Formula & Symmetry & System & Method & Remark & Result & measured \\
\hline
MgS & P3m1 & neutral Mg vacancy (site 3 of 8), 64-atom simulation cell & PBE & - & total spin moment per cell 2 μB; largest atomic spin magnetic moment 0.375 μB & - \\
Nb$_3$Cr$_3$Ga$_2$ & R32 & - & RPBE & doubtful & near-Fermi-level density of states (DOS, window half-width ≈ 0.4 eV) 1.041 states/eV per atom & - \\
alpha-GeTe & R3m & - & PBE & doubtful: it includes the strain energy of another functional's geometry & E$_f$ -0.07 eV per atom & formation enthalpy = -33.5 kJ/mol \\
CdO & - & (110) film, about 9 Å thick & PBEsol & - & ionization potential (IP) 5.76 eV & - \\
Ca$_4$As$_2$Se & P$\bar{6}$m2 & - & PBE & doubtful & average high-frequency dielectric constant 7.069 & - \\
NaBiCl$_4$ & C2/m & 2D slab, thickness 1 layer & r²SCAN & doubtful: it includes the strain energy of another functional's geometry & E$_f$ -1.43 eV per atom & - \\
ordered CdS$_{0.5}$Se$_{0.5}$ & P3m1 & neutral Cd vacancy (site 2 of 6), 36-atom simulation cell & PBEsol & doubtful & total spin moment per cell 0.389 μB; largest atomic spin magnetic moment 0.051 μB & - \\
CaF2-type CoSi$_2$ & - & (111) face, d$_{slab}$ = 9.3 Å & LDA & doubtful: it includes the strain energy of another functional's geometry & surface energy σ 1.84 J/m2 & - \\
WGe2 & I4/mmm & (001) surface, 12.3 Å film & PBEsol & - & WF 4.54 eV & - \\
Ti4Si3Ge & Fmmm & - & PET-MAD-S 1.6 (machine-learned potential) & - & isotropic shear modulus μ (Hill approximation) 49.49 GPa; VRH-averaged elastic modulus E 131.8 GPa; Poisson's ratio ν$_H$ in the Hill approximation 0.331 & - \\
La$_4$Sn$_2$Pb & I$\bar{4}$2d & - & PBEsol & - & E$_f$ -0.74 eV per atom & - \\
LiNbS$_3$ & R$\bar{3}$ & Cd atom occupying a Li lattice site, 1/6 substitution & PBEsol & - & energy of substitution 1.38 eV & - \\
4H-Ge & P63/mmc & (0001) surface, 6.7 Å film, hydrogen-capped & rev-vdW-DF2 & - & electron affinity 4.26 eV & - \\
ordered GaTe$_{0.5}$Se$_{0.5}$ & - & 2D slab & LDA & doubtful & ionization potential (IP) 5.69 eV & - \\
ordered WSe$_{0.25}$Te$_{1.75}$ & Pm & - & rVV10 & - & cell parameter a 6.173 Å; length of lattice vector b 3.565 Å; lattice constant c 14.18 Å; conventional unit cell angle β 90.03 deg & - \\
HfGeO$_4$ & Cmmm & (100) face, d$_{slab}$ = 9.8 Å & PBE & - & surface energy σ 0.91 J/m2 & - \\
ordered Al$_{0.25}$Ga$_{0.75}$Sb & P$\bar{4}$3m & - & PBEsol & - & isotropic shear modulus μ (Hill approximation) 30.58 GPa; VRH-averaged elastic modulus E 76.92 GPa; ΔH$_{mix}$ relative to GaSb (F$\bar{4}$3m) and AlSb (F$\bar{4}$3m) 3.269 meV atom⁻¹; Poisson's ratio ν$_H$ in the Hill approximation 0.258; H$_V$ (empirical estimate) 4.618 GPa; longitudinal acoustic velocity (polycrystalline average) 4.235 km s⁻¹ & - \\
Hg$_3$STe$_2$ & P3m1 & - & r²SCAN0 & - & calculated band gap E$_g$ 0.74 eV & - \\
chalcopyrite CuGaSe$_2$ & - & (110) face, d$_{slab}$ = 5.9 Å & PBEsol & - & calculated direct band gap 0.905 eV & bulk CuGaSe2 (I-42d): band gap = 1.63 eV \\
KNaTe & Pnma & (001) face, d$_{slab}$ = 18.5 Å & rev-vdW-DF2 & - & calculated band gap E$_g$ 1.68 eV & - \\
TlAlPAs & P3m1 & neutral Tl self-interstitial, supercell size: 36 atoms, reference: pure elements & LDA & doubtful: it includes the strain energy of another functional's geometry & defect formation energy 2.09 eV & - \\
KScO$_2$ & R$\bar{3}$m & - & r²SCAN & doubtful: it includes the strain energy of another functional's geometry & E$_f$ -3.06 eV per atom & - \\
LiZn & P4/mmm & neutral Zn vacancy, 32-atom simulation cell & PBEsol & - & mean radial displacement of the defect's first coordination shell (positive outward) -0.132 Å; largest displacement magnitude among host-lattice atoms 0.194 Å & - \\
ordered Al$_{0.5}$In$_{0.5}$N & P$\bar{4}$m2 & - & r²SCAN & doubtful: it includes the strain energy of another functional's geometry & ΔH$_{mix}$ relative to InN (F$\bar{4}$3m) and AlN (F$\bar{4}$3m) 59.82 meV atom⁻¹ & - \\
ordered In$_{0.75}$Ga$_{0.25}$P$_{0.75}$Sb$_{0.25}$ & Pmm2 & Sn atom occupying an In lattice site (next to 2 P and 2 Sb), x_Sn = 16.7% & PBEsol & - & calculated electronic gap between occupied and empty levels 0.000 eV & - \\
AlInGa4Se3S3 & Cm & - & PBEsol+D3(BJ) & doubtful: it includes the strain energy of another functional's geometry & ΔH$_{mix}$ relative to In$_2$Ga$_4$Se$_3$S$_3$ (Cm) and Al$_2$Ga$_4$Se$_3$S$_3$ (Cm) 1.714 meV atom⁻¹ & - \\
InAlGa4As6 & P3m1 & - & PBEsol & doubtful: the gap is so narrow that the bands may be inverted & CBM effective mass 0.03 m0 & - \\
SnSTe & P3m1 & Cl atom occupying a S lattice site (site 1 of 2), 1/8 substitution & MACE-MPA-0 (machine-learned potential) & doubtful: it includes the strain energy of another functional's geometry & energy of substitution -0.68 eV & - \\
NbNO & I41md & (110) surface, 8.4 Å film & HSE06@PBE & - & ionization potential (IP) 7.02 eV & - \\
WGeSi & P4/mmm & (110) face, d$_{slab}$ = 6.9 Å & PET-OMat-S (machine-learned potential) & - & surface energy σ 1.74 J/m2 & - \\
ordered Ga$_{0.4}$Al$_{0.6}$Sb & Cm & - & LDA & - & calculated maximum gap around the Fermi energy 0.555 eV; calculated electronic gap between occupied and empty levels 0.555 eV & - \\
AgInSe$_2$ & P3m1 & - & PBEsol & - & compression modulus 51 GPa & AgInSe2 (chalcopyrite, I-42d): bulk modulus = 42 GPa \\